{"compound": "rhombohedral BaGa2As2O7", "space_group": "R32", "method": "TASK", "effective mass of electrons [m_e]": 1.73}
{"compound": "HfSe2", "space_group": "P21/c", "method": "DFT-LDA", "mean atomic volume [Å³/atom]": 21.7}
{"compound": "V3WRu2", "space_group": "P4/mmm", "method": "r²SCAN+SOC", "mean atomic volume [Å³/atom]": 13.7}
{"compound": "Sc4AsN3", "space_group": "Pm-3m", "method": "PET-OMAD-S (machine-learned potential)", "polycrystalline shear modulus in the Voigt-Reuss-Hill approximation [GPa]": 114.8, "E_VRH [GPa]": 274.0, "Γ-point frequency of the computational cell's topmost phonon branch [cm⁻¹]": 490.9, "Poisson's ratio from the Hill-averaged bulk and shear moduli": 0.194, "isotropic aggregate V_P [km/s]": 8.142, "v_t (polycrystal) [km/s]": 5.018}
{"compound": "rhombohedral lutetium titanium nitride (LuTiN2)", "space_group": "R-3m", "method": "PET-MAD-S 1.6 (machine-learned potential)", "remark": "without LO-TO splitting", "maximum zone-center phonon frequency (no LO-TO splitting) [cm⁻¹]": 636}
{"compound": "rhombohedral Mg2Zn3S3Te2", "space_group": "R3m", "system": "ε_[1-100] = +1%, uniaxial", "method": "HSE06 hybrid DFT", "theoretical lowest direct band-gap energy E_dir [eV]": 1.530, "E(ε) − E(0) [meV per atom]": 0.521, "σ_uniaxial (tensile > 0) [GPa]": 0.678}
{"compound": "SBr", "space_group": "Aea2", "method": "r²SCAN+D3(BJ)", "remark": "doubtful: it relaxed to a cell whose proportions differ from the given one's by over 8%; without LO-TO splitting", "maximum zone-center phonon frequency (no LO-TO splitting) [cm⁻¹]": 575}
{"compound": "orthorhombic zirconium molybdenum vanadium silicide (ZrMo2VSi4)", "space_group": "Pmm2", "method": "r²SCAN+D3(BJ)+SOC", "remark": "doubtful: it includes the strain energy of another functional's geometry", "enthalpy of formation [eV per atom]": -0.27}
{"compound": "monoclinic Sn5GeSi3C3", "space_group": "Cm", "method": "MACE-MPA-0 (machine-learned potential)", "polycrystalline shear modulus in the Voigt-Reuss-Hill approximation [GPa]": 33.49, "E_VRH [GPa]": 89.37, "Γ-point frequency of the computational cell's topmost phonon branch [cm⁻¹]": 494.9, "formation energy referenced to the R3m phases of Ge2SiC and Sn2SiC [meV per atom]": -34.11, "Poisson's ratio from the Hill-averaged bulk and shear moduli": 0.334, "empirical Vickers hardness estimate [GPa]": 5.057}
{"compound": "rhombohedral Ag3SbSe3", "space_group": "R3c", "system": "at the lattice parameters of Ag3SbS3", "method": "GW (G0W0@r²SCAN)", "theoretical lowest direct band-gap energy E_dir [eV]": 1.401}
{"compound": "tetragonal GeSi5", "space_group": "I-4m2", "system": "ε_[110] = -1%, uniaxial", "method": "DFT (PBEsol)", "remark": "without LO-TO splitting", "maximum zone-center phonon frequency (no LO-TO splitting) [cm⁻¹]": 498}
{"compound": "tetragonal ordered Mg0.5Hg0.5S", "space_group": "P-4m2", "method": "evGW@r²SCAN", "theoretical E_g [eV]": 2.53}
{"compound": "Ba2ScBiO6", "space_group": "R-3", "system": "+2% biaxial strain in the (0001) plane", "method": "r2SCAN meta-GGA", "remark": "doubtful", "E(ε) − E(0) [meV per atom]": 9.412, "average in-plane normal stress (+ tensile, − compressive) [GPa]": 5.279}
{"compound": "Ga2Al2PSb3", "space_group": "R3m", "method": "HSE06 hybrid DFT", "enthalpy of formation [eV per atom]": -0.28}
{"compound": "trigonal La2Ag2SiAl", "space_group": "P3m1", "method": "HSE06 hybrid DFT", "remark": "doubtful: it includes the strain energy of another functional's geometry", "enthalpy of formation [eV per atom]": -0.48}
{"compound": "Pd3Rh", "space_group": "Pm-3m", "method": "r2SCAN meta-GGA", "bulk resistivity at room temperature [uOhm cm]": 8.7}
{"compound": "tetragonal barium platinum tin silicide (BaPtSnSi2)", "space_group": "I4mm", "method": "r2SCAN meta-GGA", "theoretical E_g [eV]": 0.00}
{"compound": "tetragonal Na2SrSbF", "space_group": "P4/mmm", "system": "at the lattice parameters of Na2SrBiF", "method": "GW (G0W0@PBEsol)", "theoretical lowest direct band-gap energy E_dir [eV]": 1.855}
{"compound": "α-Zn2V2O7", "system": "uniaxial strain ∥ [001]: -1.5%, transverse dimensions constant", "method": "r²SCAN0", "theoretical E_g [eV]": 5.24}
{"compound": "orthorhombic Pb2MgSSe2", "space_group": "Imm2", "method": "r²SCAN+SOC", "theoretical E_g [eV]": 0.41}
{"compound": "rhombohedral H4SnNI3", "space_group": "R3", "method": "GAM", "effective mass of electrons [m_e]": 0.94}
{"compound": "tetragonal magnesium cadmium mercury telluride (MgCdHgTe3)", "space_group": "P-4m2", "method": "r2SCAN meta-GGA", "enthalpy of formation [eV per atom]": -0.60}
{"compound": "Zr3SeTe5", "space_group": "P3m1", "system": "+0.8% biaxial strain in the (0001) plane", "method": "HSE06+D3(BJ)", "theoretical E_g [eV]": 0.00}
{"compound": "orthorhombic Cu2GeSe3", "method": "DFT (PBEsol)", "K_0 [GPa]": 71}